DFT results

gas-phase reaction Mo(NtBu)2(NMe2)2 + NH3 → Mo(NtBu)2(NH2)(NMe2) + HNMe2 by ωB97M-V//PBE0-D3(BJ) (remark: not checked against measurements; the barrier from the reactants' complex may be much higher) → enthalpy of activation at 298 K (one step, relative to separated reactants) 50.2 kJ/mol, single-step activation free energy from separated reactants at 298 K and 1 bar 98 kJ/mol, single-step activation free energy from separated reactants at 500 K and 1 bar 130 kJ/mol, single-step activation free energy from separated reactants at 700 K and 1 bar 162 kJ/mol
gas-phase reaction GaH2(OiPr) → GaH + iPrOH by PBE0-D3(BJ) (remark: not checked against measurements) → enthalpy of activation at 298 K (one step) 223.2 kJ/mol, ΔS^‡ for one step at 298 K, 1 bar 9 J/(mol K)
gas-phase silylation reaction CuCl + SiHCl3 → Cu(SiCl3) + HCl by CCSD(T)//ωB97X-D3(BJ) (remark: not checked against measurements; its basis overbinds saddles with such heavy atoms, so the barrier is probably too low) → ΔH‡(298 K) relative to separated reactants on the singlet surface 82.8 kJ/mol
gas-phase reaction Si2H6 + NH3 → SiH2(SiH3)(NH2) + H2 by PBE0-D3(BJ) (remark: not checked against measurements; the barrier from the reactants' complex may be much higher) → enthalpy of activation at 298 K (one step, relative to separated reactants) 145.7 kJ/mol, entropy of the transition state relative to the separated reactants at 298 K and 1 bar, single step -134 J/(mol K)